Calculated properties

compound; space group; case; theory; result
AuInSn2; P4/mmm; -; r²SCAN; lowest zone-center optical phonon frequency (negative if imaginary) 21.48 cm^-1
LiAuH2; R-3m; uniaxial [11-20] strain of -2%; r²SCAN; lowest zone-center optical phonon frequency (negative if imaginary) 219.8 cm^-1
Ti2CuAg3; P-6m2; (11-20) biaxial strain, ε∥ = +1.5%, ε⊥ = 0; EAM (force field); lowest zone-center optical phonon frequency (negative if imaginary) -38.60 cm^-1
Ag2CuAl; Imm2; -; PET-OMat-S (machine-learned potential); lowest zone-center optical phonon frequency (negative if imaginary) 29.65 cm^-1
white tin (elemental tin); -; (110)-plane biaxial strain: -1%; PET-OMAD-S (machine-learned potential); lowest zone-center optical phonon frequency (negative if imaginary) 40.32 cm^-1
Ti4ZnInO2; P-6m2; -2.4% biaxial strain in the (10-10) plane; r²SCAN; lowest zone-center optical phonon frequency (negative if imaginary) 78.63 cm^-1
B4P3Sb; P3m1; -; GFN1-xTB (tight binding); lowest zone-center optical phonon frequency (negative if imaginary) 88.86 cm^-1
CuBTeSe; Cc; -; r²SCAN; "lowest zone-center optical phonon frequency (negative if imaginary) 74.77 cm^-1; direction-averaged optical dielectric constant 10.16; directionally averaged long-wavelength refractive index 3.187"
CoAg2Cu; P4/mmm; -; EAM (force field); lowest zone-center optical phonon frequency (negative if imaginary) 92.29 cm^-1
BaCa2PSb; P4mm; -; r²SCAN; lowest zone-center optical phonon frequency (negative if imaginary) 55.27 cm^-1
tetragonal CHN; -; 4.5 GPa; HSE06+D3; lowest zone-center optical phonon frequency (negative if imaginary) 289.3 cm^-1
NaBiZr2O6; R3; -; SevenNet-0 (machine-learned potential); lowest zone-center optical phonon frequency (negative if imaginary) 108.7 cm^-1